Calculations on Ca-doped wurtzite Zn0.67Mg0.33O with Ca on 16.7% of cation sites (stress-free, one quasi-random Zn24Mg16Ca8O48 cell) with HSE06 hybrid DFT (remark: not checked against measurements) yield a static dielectric constant in the c-plane, strain-clamped of 7.06 and a κ33 (static, fixed strain) of 8.57.